YHf3N4 (space group P63/mmc) was studied in GGA-PBEsol, where its formation energy per atom equals -1.88 eV/atom.
Within MACE-MPA-0 (machine-learned potential), Fe2GaSi (space group P4/mmm) is found to have an isotropic shear modulus μ (Hill approximation) of 96.96 GPa, an isotropic Young's modulus in the Voigt–Reuss–Hill (VRH) scheme of 248.7 GPa, an elastic tensor component C11 of 318.0 GPa, an elastic tensor component C12 of 142.7 GPa, an elastic tensor component C13 of 143.9 GPa and an elastic tensor component C33 of 235.8 GPa.
Pt3Ag2Cu2 (space group C2/m) was studied in GGA-PBEsol, where its compression modulus equals 195 GPa.
magnesium sulfide (space group R3m) was studied in HISS, where its theoretical min. direct gap equals 5.134 eV and its hole effective mass (harmonic mean over directions) equals 0.739 m_e.
Pt3Ag7 (space group C2/m) (+0.75% biaxial strain in the (001) plane) was studied in r²SCAN, where its density of states within about 0.2 eV of the Fermi energy equals 0.315 states/eV per atom, its E_strain equals 0.924 meV/atom and its direction-averaged in-plane stress σ_ip (positive for tension) equals 1.318 GPa.
Within MACE-MPA-0 (machine-learned potential), SrLa2SnO6 (space group R-3) (remark: without LO-TO splitting) is found to have a highest-frequency Γ mode without LO–TO splitting of 566 1/cm.
Within rVV10, C2Br6Zn (space group P21/c) (at 2 GPa) is found to have an average electron effective mass of 0.86 m_e.
TeAsI (space group P21/m) was studied in HSE06+D3, where its shortest As–neighbor distance in the first coordination shell equals 2.685 angstrom and its maximum distance from As to its first-shell neighbors equals 3.195 angstrom.
Within r2SCAN+rVV10, GePtS3Se (space group Pm) is found to have an average electron effective mass of 0.59 m_e.
Within r²SCAN, ordered ZrMo1.5W0.5O8 (space group P1) (+1% biaxial strain in the (001) plane, other dimensions held) is found to have an average electron effective mass of 1.84 m_e.
Within SevenNet-l3i5 (machine-learned potential), Rb2CdGe (space group Cmcm) is found to have a compression modulus of 13 GPa.
Mg2SnCdS4 (space group C2/m) was studied in PET-MAD-S 1.6 (machine-learned potential), where its compression modulus equals 70 GPa.
Ga4Al3P3Sb4 (space group R3m) (-0.8% biaxial strain in the (0001) plane) was studied in GGA-PBEsol, where its E_strain equals 1.452 meV/atom and its direction-averaged in-plane stress σ_ip (positive for tension) equals -1.110 GPa.
Within PET-OMat-S (machine-learned potential), CoRuNi4Zn2C2 (space group I4/mmm) is found to have an elastic tensor component C44 of 77.01 GPa, a Poisson's ratio from the Hill-averaged bulk and shear moduli of 0.309, a longitudinal sound velocity v_l (polycrystalline) of 6.242 km s⁻¹, a v_t (polycrystal) of 3.283 km s⁻¹ and an elastic Debye temperature θ_D of 491.1 K.
Within HSE, In6AlAs6P (space group R3m) (-2% biaxial strain in the (0001) plane) is found to have a theoretical band gap of 0.79 eV.
Cr3Co (space group Cmcm) was studied in PET-OMat-S (machine-learned potential), where its atomic volume equals 11.4 Å³/atom.
Within PET-MAD-S 1.6 (machine-learned potential), Ta2NbW5 (space group Cmmm) is found to have an atomic volume of 16.7 Å³/atom.
hexagonal cesium nickel fluoride (spins ferromagnetic) was studied in SCAN0, where its net spin moment equals 0.40 μ_B/atom. Experiment gives CsNiF3 (phase not stated) a saturation moment per atom of 0.12 μB (4.2 K, not the form ordering near 2.7 K).
YZnGa (space group Imm2) was studied in GGA-PBEsol, where its density of states within about 0.2 eV of the Fermi energy equals 0.632 states/eV per atom and its energy difference ΔE with respect to the P63/mmc phase equals 5.86 meV/atom.
AgAlTiSe4 (space group I-4) was studied in r²SCAN, where its median optical excitation energy equals 3.741 eV.
Within HSE, LiHg2InS4 (space group Pmn21) is found to have a theoretical band gap of 1.88 eV.
Within GGA-PBEsol, Cr7Ge (space group Pm-3) (-2% biaxial strain in the (111) plane) is found to have an atomic volume of 11.3 Å³/atom.
Within HSE, cesium hexafluorobromate (space group R-3m) is found to have a theoretical band gap of 5.42 eV.
ordered Mo0.5W0.5B2 (space group R-3m) (R-3m order with 0% unlike pairs) was studied in GGA-PBEsol, where its atomic volume equals 9.0 Å³/atom.